ordered Hf0.5Zr0.5Cl4 [P2, No. 3] was studied in PBE (remark: doubtful), where its mean electron effective mass equals 5.84 m_e.